| crystal | symmetry | functional | remark | net magnetization [Bohr magnetons per atom] |
|---|---|---|---|---|
| Zr3Cu3C | Fd-3m | r2SCAN | - | 0.0 |
| CoC4H2O4·3H2O | P-1 | r2SCAN+rVV10 | the magnetic order is undecided | 0.1 |
| Pt5SiSb | P4/mmm | r2SCAN | - | 0.0 |
| Ti6Ga2N | P4/mmm | r2SCAN | - | 0.0 |
| InAlSeS2 | Cmc2_1 | HSE06+D3 | - | 0.0 |
| InAsTe3 | P2_1/m | vdW-DF-cx | - | 0.0 |
| TlCu(CO3)(OH) | P6_3/m | r2SCAN+U | the magnetic order is undecided | 0.1 |
| Ni2Zn11 | I-43m | r2SCAN | - | 0.0 |